Task: estimate the r2SCAN+rVV10 result for the band of the C-C stretch of CH3 bonded to C (the lower in wavenumber of 2 such; one mode per cell) at the reacting site after the step AsH2C(CH3)3(g) → AsHC(CH3)3* + H* (at two bonded surface atoms (bare Al and bare As)) on clean AlAs (110) (1.4 nm² cell) (remark: the product may have lower forms).
Answer: band position (harmonic approximation) 822 cm⁻¹ and harmonic wavenumber after deuteration (H → D) 713 cm⁻¹

Task: estimate the HSE06 result for the •Si≡O3 defect near the SiO2/Si(110) interface (4.3 Å into the amorphous SiO2 from interface 2, total charge 0, reaction: Si• + HCl → Si-Cl + H) (remark: one path at one site in one model; not checked against measurements).
Answer: reaction energy at infinite separation of reactants and products -0.12 eV

Q: What does ωB97M-V//ωB97X-D3(BJ) give for the protolytic elimination of HCl from SiCl4 + HBr to form SiBrCl3 in the gas phase?
A: The H(products) − H(reactants) at 298 K is 7.7 kJ/mol, the reaction Gibbs energy Δ_rG at 100 °C and 1 bar is 3.6 kJ/mol, the reaction Gibbs energy Δ_rG at 200 °C and 1 bar is 2.6 kJ/mol, the reaction Gibbs energy Δ_rG at 300 °C and 1 bar is 1.6 kJ/mol and the reaction Gibbs energy Δ_rG at 400 °C and 1 bar is 0.6 kJ/mol.

Q: What does rev-vdW-DF2//r2SCAN+rVV10 give for CHF3 adsorption on chlorinated monoclinic HfO2(-111) bearing 2.3 μ1-Cl and 6.9 μ2-Cl per nm² (coverage 0.76 per nm², intact) (remark: not checked against measurements)?
A: The adsorption energy E_ads (negative = exothermic) is -0.21 eV.